Calculations on Mo3ReS8 (#25) (uniaxial strain ∥ [100]: +3%, transverse dimensions constant) with PBE+D3(BJ) (remark: doubtful) yield a density of states within about 0.4 eV of the Fermi energy of 0.273 states/eV per atom. Calculations on a free-standing 2D crystal of ScTeCl with DFT-LDA yield an electron affinity χ of 5.15 eV. With GGA-PBE, we obtain for cotunnite-type CaH2 (biaxially strained by -2.4% in the (010) plane) a static dielectric constant ε_0 of 11.2. With GGA-PBEsol, we obtain for BaTiO2S (#25) (biaxially strained by -1.6% in the (010) plane) a mean atomic volume of 16.8 Å3/atom.